{"compound": "antipolar Pbca phase of Hf0.5Zr0.5O2 with Ba and W substituted on 6.25% and 6.25% of the cation sites, respectively", "system": "stress-free, Hf14Zr14Ba2W2O64 SQS supercell, one configuration", "method": "r²SCAN+rVV10", "remark": "not checked against measurements", "energy relative to the polar orthorhombic Pca2_1 phase [meV per formula unit]": -11.8}
{"compound": "monoclinic (P21/c) Hf0.5Zr0.5O2 with Al on 6.25% of the cation sites and Cl on 3.12% of the anion sites", "system": "stress-free, one quasi-random Hf15Zr15Al2O62Cl2 cell", "method": "r²SCAN+rVV10", "remark": "not checked against measurements", "energy relative to the polar orthorhombic Pca2_1 phase [meV per formula unit]": -35.2}
{"compound": "antipolar Pbca phase of ZrO2 with 6.25% cation-site Al and 3.12% anion-site Cl substitution", "system": "stress-free, Zr30Al2O62Cl2 SQS supercell, one configuration", "method": "HSE06 on r²SCAN+rVV10 geometries", "remark": "not checked against measurements", "energy relative to the polar orthorhombic Pca2_1 phase [meV per formula unit]": 21.3}
{"compound": "monoclinic (P21/c) HfO2 with Ca on 3.12% of the cation sites and Ta on 6.25% of the cation sites", "system": "stress-free, one quasi-random Hf29Ta2CaO64 cell", "method": "DFT-PBEsol", "remark": "not checked against measurements", "energy relative to the polar orthorhombic Pca2_1 phase [meV per formula unit]": -57.8}